DFT results

r2SCAN gives Mn2SeTe (space group P2/m, monoclinic) (under uniaxial strain of +3% in the [001] direction, other dimensions fixed) an average nearest-neighbor distance of 2.824 Å, a distance from selenium to the closest atom in its first coordination shell of 2.824 Å and a maximum distance from Se to its first-shell neighbors of 2.902 Å.
PBE predicts that ZrC (space group Fm-3m) (on the lattice of TaC) has an average nearest-neighbor distance of 2.239 Å and an average distance from the Zr site to its 6 nearest neighbors of 2.239 Å.
PBEsol predicts that Sr2AlNbO6 (space group P4/mmm) (on the lattice of Sr2ScNbO6) has an average nearest-neighbor distance of 2.139 Å and an average distance from the Al site to its 6 nearest neighbors of 2.030 Å.
r2SCAN gives Pb10S9Se (space group C2/m, monoclinic) (under uniaxial strain of +4.5% in the [001] direction, other dimensions fixed) (remark: doubtful: the cells may differ in a second way, such as a distortion that only some of them made, so their differences needn't come from the stated change) an average nearest-neighbor distance of 2.922 Å, a distance from sulfur to the closest atom in its first coordination shell of 2.895 Å and a maximum distance from S to its first-shell neighbors of 3.247 Å.
PBE gives MgMnOS (space group Cm, monoclinic) (under uniaxial strain of +3.6% in the [100] direction, other dimensions fixed) an average nearest-neighbor distance of 2.249 Å, a distance from manganese to the closest atom in its first coordination shell of 2.302 Å and a maximum distance from Mn to its first-shell neighbors of 2.436 Å.
PBEsol gives monoclinic HfMo2O8 (space group C2/c, monoclinic) (biaxially strained by +2% in the (001) plane, cell otherwise fixed) an average nearest-neighbor distance of 1.836 Å, a distance from oxygen to the closest atom in its first coordination shell of 1.689 Å and a maximum distance from O to its first-shell neighbors of 2.402 Å.
PBE+D3(BJ) predicts that MoSSe (space group P3m1, trigonal) (biaxially strained by +1.5% in the (0001) plane, cell otherwise fixed) has an average nearest-neighbor distance of 2.465 Å, a distance from sulfur to the closest atom in its first coordination shell of 2.416 Å and a maximum distance from S to its first-shell neighbors of 2.427 Å.
rev-vdW-DF2 gives a two-dimensional crystal of Cd2SeTe an average nearest-neighbor distance of 2.826 Å, a height difference Δz between the highest and lowest atoms of 9.858 Å, a lattice constant a of 4.050 Å, a cell parameter along the b axis of 4.050 Å and an average distance from the Cd site to its first coordination shell of 2.853 Å.
PBEsol gives O4TiZr (space group Pmma, orthorhombic) (biaxially strained by -4.5% in the (001) plane, cell otherwise fixed) an average nearest-neighbor distance of 1.921 Å, a distance from zirconium to the closest atom in its first coordination shell of 1.949 Å and a maximum distance from Zr to its first-shell neighbors of 2.167 Å.
PBE gives AlO4Ta (space group R-3m, rhombohedral) (fixed VTaO4 cell) an average nearest-neighbor distance of 2.079 Å and an average distance from the Al site to its 8 nearest neighbors of 2.159 Å.
r2SCAN gives 10H-CSi (space group P3m1, trigonal) (under uniaxial strain of +2% in the [1-100] direction, other dimensions fixed) an average nearest-neighbor distance of 1.893 Å, a distance from silicon to the closest atom in its first coordination shell of 1.891 Å and a maximum distance from Si to its first-shell neighbors of 1.910 Å.
r2SCAN predicts that CuNiSe2 (space group P3m1, trigonal) (biaxially strained by +2% in the (0001) plane, cell otherwise fixed) has an average nearest-neighbor distance of 2.354 Å, a distance from nickel to the closest atom in its first coordination shell of 2.321 Å and a maximum distance from Ni to its first-shell neighbors of 2.673 Å.